{"compound": "HfO2", "space_group": "Pca21", "system": "F on O's site next to Mg on Hf's site, charge 0, spin 1/2, on the O site with 3 Hf at a mean 2.10 Å, about C1 symmetry, nucleus: O with 3 Hf at 2.02 to 2.21 Å, 2.6 Å from the atom with the most spin", "method": "r2SCAN on HSE06 geometries", "remark": "this charge is never the stable one; the electron may be partly the host's own; in a test radical the isotropic part was over 25% off the all-electron value", "¹⁷O A_iso [MHz]": -16.5, "anisotropic part b of the ¹⁷O hyperfine interaction (A∥ = a_iso + 2b) [MHz]": -14.3}
{"compound": "InGaZnO4", "space_group": "P2/m", "system": "W on In's site next to interstitial F, with its cations ordered, on the In site with 6 O neighbours at a mean 2.19 Å, net spin 0 μB at charge +2 and 1 μB at charge +1, in a metastable form at charge +1", "method": "DD-r2SCAN + one-dimensional multiphonon theory with HSE06 coupling", "remark": "from an extrapolated curve; near or past the s-wave limit, so it only shows fast capture; such values missed their lab check badly, and real capture can be far faster", "direct multiphonon electron capture cross-section at 300 K, charge state +2 [cm²]": 2.2e-13}
{"compound": "Ag", "space_group": "Fm-3m, cubic", "system": "interstitial C atom, under 1 bar each of CH4 and H2, if no compound forms", "method": "DFT-r2SCAN", "remark": "this method missed its lab check on heats of solution", "log₁₀ solubility of C (C/host atomic ratio) at 100 °C": -62.7, "log₁₀ solubility of C (C/host atomic ratio) at 400 °C": -32.3, "log₁₀ solubility of C (C/host atomic ratio) at 800 °C": -17.9}
{"compound": "Mo₂C", "space_group": "Pbcn, orthorhombic", "system": "dissolved Ga, rich limits set by the pure elements or spontaneous vacancies, ignoring other compounds", "method": "PBEsol on r2SCAN geometries", "remark": "the same calculation in r2SCAN missed its lab check", "activation energy for Mo-vacancy-mediated diffusion at equilibrium under Mo-rich conditions, referenced to the most stable site [eV]": 5.48, "activation energy for Mo-vacancy-mediated diffusion at equilibrium under C-rich conditions, referenced to the most stable site [eV]": 5.17}
{"compound": "CaF₂(111)", "system": "top Ca atom (originally bonded to 7 F) carrying 1 PMe3, 1.52 nm² cell", "method": "r2SCAN+rVV10", "net Bader charge on the Ca atom [e]": 1.68, "total Bader charge of the ligands [e]": 0.06, "Ca atom outward displacement [Å]": 0.08, "shortest surface bond of the Ca atom [Å]": 2.36, "residual coordination number of the Ca atom to the surface": 7}
{"compound": "C₂H₅(ads) on Ru(0001) at a preadsorbed p-cymene coverage of 0.6 nm⁻²", "system": "1.59 nm² cell, cymene: p-cymene", "method": "rev-vdW-DF2", "remark": "this method missed its lab check on clean surfaces; the clean surface's cell may differ in width", "change in E_ads with respect to the pristine surface (positive = less strongly bound) [eV]": 0.08}
{"compound": "clean (110) surface of molybdenum", "system": "band of the antisymmetric Si-C stretch of CH3 bonded to Mo and Si (one mode per cell) at the reacting site after the step SiHMe3 → SiMe3* + H*, 1.1 nm² cell", "method": "DFT-PBEsol", "remark": "such values missed their lab check in r2SCAN+rVV10; the product may have lower forms", "ω_harm [cm-1]": 634}
{"compound": "a bilayer of ZrSSe (S-Zr-Se from the bottom) on SnSe2 midway between AbC AcB and AbC BaC stacking", "system": "sites lettered from the bottom, anions in capitals, strained to a common lattice", "method": "HSE06-D3(BJ) on r2SCAN+rVV10 geometries", "remark": "not checked against measurements; sensitive to the layer spacing, which this method didn't relax", "energy referenced to the AbC AcB stacking order [meV per unit cell]": 13.96}
{"compound": "amorphous In-Ga mixed oxide with a molar In-to-Ga ratio of 1:2", "system": "O atom (bonded to 1 In and 1 Ga at 1.81 to 2.07 Å), defect-free, quenched sample 4", "method": "LAK on r2SCAN geometries", "remark": "such values missed their lab check; a learned potential made the glass", "oxygen-17 quadrupolar coupling C_Q [MHz]": -5.56}
{"compound": "thermal ALD of Ir on Ir(111) from Ir(C2H4)2(acac), then O2, then NH3", "system": "doses: 10 Pa for 2 s then 100 Pa for 10 s then 100 Pa for 10 s, with 5 s purges, acac: acetylacetonate", "method": "a mean-field microkinetic model on RPBE//rev-vdW-DF2 (worse than guessing on published processes)", "remark": "this model missed its lab check; the model has no sink for the precursor's carbon, so any that stays limits growth; etching; that may be false, as this functional puts deposition too far uphill; not yet steady; etching may be this functional's error", "net Ir atom uptake per ALD cycle at 200 °C [atoms/nm²]": -260}
{"compound": "a-SiO₂ surface at a coverage of 4.1 OH/nm²", "system": "band of the umbrella of CH3 bonded to N (2 modes per cell) at the reacting site before the step O-H* + (O)2Hf(C5H5)(NMe2)* → (O)3Hf(C5H5)* + HNMe2 (earlier: HfCp(NMe2)3 binds at O-H and loses NMe2 as HNMe2, then the grafted group loses NMe2 as HNMe2 to another O-H), 1.5 nm² cell", "method": "r2SCAN+rVV10", "remark": "not checked against measurements; one small patch, and a learned potential made the glass", "IR band intensity per simulation cell (electric field along the surface normal) [km/mol]": 0.5}
{"compound": "Al-site-doped AlN (P63mc, [Sn]/([Sn]+[Al]) = 6.25%, N_Sn = 3.0×10²¹ cm⁻³)", "system": "periodic array of neutral dopants, at the undoped r2SCAN lattice, no spin-orbit coupling", "method": "TASK on r2SCAN geometries", "remark": "not checked against measurements; its carriers are neither clearly free nor bound", "computed ⟨E⟩ − Ev of the majority-spin impurity band in the bandgap [eV]": 4.09, "computed lowest energy of the dopant-induced majority-spin band in the gap, referenced to the top of the valence band [eV]": 3.46, "computed in-gap impurity band (IB) upper edge for majority spin (VBM = 0) [eV]": 4.38, "filling fraction of the dopant-induced majority-spin band in the gap [%]": 99, "Sn character of the majority-spin in-gap impurity band [%]": 32, "projection of the spin-up (majority) in-gap impurity band onto the atoms adjacent to Sn [%]": 56}
{"compound": "cubic InP", "space_group": "F-43m, cubic", "system": "migration of the Be(In)–V(In) pair, path: the lowest for long-range travel, charge -4", "method": "DFT-PBEsol", "remark": "the pair may not be bound; the same calculation in r2SCAN missed its lab check", "volume of migration, defined as +∂Em/∂p [Å3]": 7.0, "biaxial strain sensitivity of the activation energy for migration, (001) plane, tension positive, signed minimum over orientations [meV/%]": -54, "maximum ∂Em/∂ε_biax over orientations, (001) plane, tensile strain positive [meV/%]": 30, "lower limit over orientations of the slope of hopping barrier versus tensile strain, uniaxial loading along [110] [meV/%]": -37, "maximum strain derivative of the migration barrier over orientations, uniaxial stress along [110] (tensile strain positive) [meV/%]": 42}
{"compound": "gaseous As(OEt)3", "system": "name: triethoxyarsine", "method": "binary-encounter-Bethe (BEB) theory on G0W0 levels//ωB97X-D3(BJ)", "remark": "not checked against measurements", "Maxwellian-averaged ionization rate coefficient at an electron temperature of 2 eV [m³/s]": 4.6e-16, "Maxwellian-averaged ionization rate coefficient at an electron temperature of 3 eV [m³/s]": 4.2e-15, "Maxwellian-averaged ionization rate coefficient at an electron temperature of 5 eV [m³/s]": 3e-14, "Maxwellian-averaged ionization rate coefficient at an electron temperature of 10 eV [m³/s]": 1.7e-13}
{"compound": "non-crystalline In–Ga–Zn oxide with [In]:[Ga]:[Zn] = 2:3:1", "system": "O atom (of those within 4 Å) whose 1s level changes most at an O vacancy holding one H (charge +1)", "method": "HSE06 ΔSCF on r2SCAN geometries", "remark": "not checked against measurements; a learned potential made the glass; without the cell's charged background, about 0.2 eV higher per unit of positive charge; some sites include a lasting rearrangement of the glass", "average O 1s BE shift for the 5 sites with 1 In and 2 Ga nearest neighbors (vs. the O mean in the defect-free film) [eV]": 0.38, "ΔEB(O 1s) relative to the O average in the defect-free film (mean of the 4 sites coordinated to 1 In, 1 Ga and 1 Zn) [eV]": -0.18}
{"compound": "excess nitrogen atom in a-Ru₇₂B₂₈", "system": "mean over cells, no tunneling", "method": "RPBE + harmonic transition-state theory on rescaled r2SCAN geometries and vibrations", "remark": "not checked against measurements; a most stable site has a host atom moved to another place, and a lower one may have been missed; an unconverged hop may be higher; for H in metallic glasses such barriers are mostly above the measured ones; a learned potential made the glass; may be off by several orders of magnitude", "log₁₀[D(25 °C)/(m²/s)]": -32.1, "log₁₀[D(100 °C)/(m²/s)]": -27.0, "log₁₀[D(400 °C)/(m²/s)]": -17.9}
{"compound": "non-crystalline In–Ga–Zn oxide with [In]:[Ga]:[Zn] = 3:1:2", "system": "In atom (bonded to 6 O; to 5 O without the defect; 3.85 Å from the defect) at an O vacancy with one H 4.0 Å away (charge -1; as H on metal; the missing O was bonded to 2 In and 2 Zn; the metals nearest to the vacant site are In at 1.3 Å, In at 1.7 Å, In at 2.8 Å, Zn at 3.8 Å and Ga at 3.8 Å)", "method": "LAK on r2SCAN geometries", "remark": "such values missed their lab check, which had only other elements; a learned potential made the glass; metals trap two of the electrons, and in HSE06 such forms are almost never as stable as charge +1", "indium-115 quadrupolar coupling C_Q [MHz]": 183}
{"compound": "clean Si(111)-(2×2) adatom–rest-atom surface", "system": "surface Si atom (bonded to 3 Si, and to C of the adsorbate; 1.1 Å below the adsorbate-free surface's top heavy atom) beside reacted AlMe3 (split into C2H6Al (on Si) and CH3 (on Si)), coverage 0.65 per nm²", "method": "PBEsol ΔSCF on r2SCAN+rVV10 geometries", "remark": "its lab check passed, but had no case like this; the real surface's full reconstruction is left out; other products may be lower", "Si 2p3/2 binding energy (referenced to the vacuum level of the adsorbate-free surface, calibrated to one measured line) [eV]": 104.27, "Si 2p3/2 relative binding energy (substrate line set to zero) [eV]": 0.05}
{"compound": "alpha-Al₂O₃", "space_group": "R-3c, rhombohedral", "system": "C–Zn defect pair (C(Al)–Zn(Al)), in its lowest form at each charge", "method": "DFT-r2SCAN", "remark": "not checked against measurements", "relaxation volume (charge state -1, electron reservoir at the VBM) [Å3]": 4.9, "Ω_rel for q = -1 with EF at the conduction-band minimum [Å3]": -3.1}
{"compound": "ordered Hf₀.₅Zr₀.₅O₂", "space_group": "Pc, monoclinic", "system": "Ta–vacancy defect pair (Ta(Hf)–V(Hf)), an ordered alloy, in its lowest form at each charge", "method": "DD-r2SCAN", "remark": "not checked against measurements", "lowest diagonal component of the elastic dipole tensor in its principal axes, for charge state -3 and a Fermi level at the valence band edge (positive if it swells the crystal) [eV]": 1.0, "middle principal elastic dipole moment at charge -3, Fermi level at VBM (sign convention: positive expands the crystal) [eV]": 8.5, "P1 in the -3 charge state for EF = Ev (elastic dipole principal values ordered P1 ≥ P2 ≥ P3, positive for dilatation of the crystal) [eV]": 10.8}
{"compound": "amorphous In-Ga-Zn oxide (In:Ga:Zn = 3:2:1)", "system": "O atom (neighbours In at 2.06 Å (which has 6 O), In at 2.12 Å (5 O), In at 2.13 Å (6 O), In at 2.18 Å (6 O)), defect-free, quenched sample 1, 1 eV broadening, energy scale calibrated to ZnO's measured peak", "method": "LAK with a full core hole on r2SCAN geometries", "remark": "not checked against measurements; a learned potential made the glass", "σ_peak (O K-edge absorption, 1st of 2 peaks) [Mb]": 1.05, "cross section at the 2nd of 2 maxima in the O K-edge NEXAFS [Mb]": 0.85}
{"compound": "4H-SiC", "system": "Cd substitutional on Si, 4H polytype, charge +1, spin 3/2, on the hexagonal site of Si, about C3v symmetry, nucleus: C with 4 Si at 1.88 to 1.89 Å, 2.88 Å from the atom with the most spin, mean of 3 alike, the lower in isotropic coupling's size of 2 such", "method": "r2SCAN on HSE06 geometries", "remark": "in a test radical the isotropic part was over 25% off the all-electron value", "isotropic HFCC for ¹³C [MHz]": 4.21, "anisotropic ¹³C HFC A_aniso (A∥ = A_iso + 2A_aniso) [MHz]": 1.71}
{"compound": "wurtzite GaN", "space_group": "P6₃mc, hexagonal", "system": "B–Li defect pair (B(Ga)–Li(Ga)), charge -1, spin 1/2, about C1 symmetry, nucleus: Ga with 4 N at 1.92 to 2.02 Å, 2.02 Å from the atom with the most spin", "method": "r2SCAN on HSE06 geometries", "remark": "the isotropic part lacks core polarization; in a test radical the isotropic part was over 25% off the all-electron value", "⁶⁹Ga isotropic hyperfine coupling [MHz]": -91.2, "⁶⁹Ga anisotropic hyperfine parameter b (A∥ = a + 2b) [MHz]": -2.84}
{"compound": "Nb on Hf's site in a stack of monoclinic HfO2(010) between TiN(001) electrodes with 7.5 more O per nm²", "system": "3.0 Å from the electrode's outer plane at interface 1, at a site bonded to 7 O, 9.4×10¹³ per cm²", "method": "DFT-PBEsol", "remark": "one site in one model", "electrons donated by the defect to the electrode (Bader)": 0.34, "Q_Bader(Nb) [e]": 2.70}
{"compound": "(111) face of bare aluminum", "system": "ordered monolayer of the thiol C11H25NS (R-SH → RS* + ½ H2, R = 11-aminoundecyl)", "method": "BEEF-vdW on rev-vdW-DF2 geometries", "remark": "not checked against measurements; a thicker slab binds a little more weakly; a small difference, which magnifies errors", "reaction energy ΔEr per molecule inserted into the monolayer (from 3.63 to 4.15 molecules/nm², negative if downhill) [eV]": -0.9, "reaction energy ΔEr per molecule inserted into the monolayer (from 4.15 to 4.84 molecules/nm², negative if downhill) [eV]": -0.8}
{"compound": "hexagonal La₂O₃", "space_group": "P-3m1, trigonal", "system": "migration of the Ca(La)–V(La) pair, path: the lowest for long-range travel within one plane, charge -4", "method": "DFT-r2SCAN", "remark": "the pair may not be bound; a rival form or path lies close; not checked against measurements", "lowest principal value of the elastic dipole difference, saddle point minus orientation-averaged ground state (positive = expansive) [eV]": 0.4, "middle principal value of the elastic dipole difference between the transition state and the orientational average of the ground state, positive for expansion [eV]": 6.2, "largest principal value of the saddle-point elastic dipole tensor relative to the orientationally averaged ground-state dipole tensor (positive for lattice expansion) [eV]": 17.4}
{"compound": "bare GaSb(110)", "system": "recoil ejection of Ga from the surface, kick along the outward normal to the Ga atom, which has 3 Ga-Sb bonds to the surface and lies 0.77 Å below the highest atom, 1.58 nm² cell at 0 K", "method": "r2SCAN+rVV10 on r2SCAN geometries", "remark": "not checked against measurements", "frozen-geometry removal energy E_rem of neutral Ga [eV]": 5.05}
{"compound": "Mg on one Si site 0.6 Å below the Si-terminated hexagonal MoSi₂(10-11) surface", "method": "BEEF-vdW on rescaled rev-vdW-DF2 geometries", "remark": "the same calculation in rev-vdW-DF2 missed its lab check on pure metals", "substitutional energy of Mg at the Si site (μ_Mg and μ_Si from the pure solids) [eV]": 0.04, "segregation energy relative to the equivalent site 4.5 Å below the surface (negative if this site is favored) [eV]": -1.33}
{"compound": "bare monoclinic ZrO2(-111)", "system": "one impact of a neutral 25 eV Ar atom, incident along the normal, on a line that passes 0.79 Å from O 1.2 Å below the top and 1.61 Å from Zr 1.2 Å below the top, slab at 0 K, depths below the host's highest atom, negative above it", "method": "r2SCAN molecular dynamics", "remark": "one trajectory, not a mean", "potential energy gained by the system at time 34.8 fs [eV]": 12.33, "potential energy gained by the system at time 51.6 fs [eV]": 13.86, "potential energy gained by the system at time 115.3 fs [eV]": 14.68, "potential energy gained by the system at time 152.6 fs [eV]": 11.45, "potential energy gained by the system at time 188.5 fs [eV]": 9.99, "potential energy gained by the system at time 225.1 fs [eV]": 8.71}
{"compound": "rock-salt MgO", "system": "B–vacancy defect pair (B(Mg)–V(O)), charge +1, atom: O with 1 B at 1.43 Å and 4 Mg at 2.15 to 2.25 Å, 1.4 Å from the defect", "method": "PBEsol ΔSCF on r2SCAN geometries", "remark": "such values missed their lab check", "O 1s binding energy shift with respect to the pristine bulk [eV]": 1.87}
{"compound": "V (single atom) / free-standing pristine 1L 1T-PtSe₂", "method": "HSE06+rVV10 on r2SCAN+rVV10 geometries", "remark": "the same calculation in r2SCAN+rVV10 missed its lab check; at its deepest site the atom has taken the place of one Pt, which it pushed off", "binding strength at the deepest site, measured from the isolated atom (positive if bound) [eV]": 3.79}
{"compound": "pre-reaction adduct of IrCl(CO)₂ and N₂O on the gas-phase oxygen-transfer pathway to IrOCl(CO)₂ + N₂", "system": "singlet", "method": "r2SCAN-D4//ωB97X-D3(BJ)", "remark": "not checked against measurements; strong spin-orbit coupling is left out", "enthalpy relative to the separated reactants at 298 K [kJ mol⁻¹]": -39.3}